Crystal & Space group & System & Theory & Calculated band-gap energy [eV] \\
\hline
KZn₄(BO₃)₃ & P2/c, No. 13 & on the r2SCAN structure & an optimally tuned hybrid with spin-orbit coupling & 6.60 \\
rutile ferrous fluoride & P4₂/mnm, No. 136 & - & DFT-PBE & 0.44 \\